Computed values

Task: estimate the RPBE//r²SCAN+rVV10 result for the etch step (*O)2SiF2 + HF(g) + H2O(g) → (*O)SiF3 + *OH + H2O(g) (HF breaking the Si-O back bond, with H2O as the proton's relay; once the site has reacted with 2 HF) on bare α-quartz SiO2(0001) closed by siloxane bridges (supercell cross-section 1.44 nm²) (remark: not checked against measurements; a better way to the gas may need less).
Answer: energy required to desorb the volatile reaction product 0.24 eV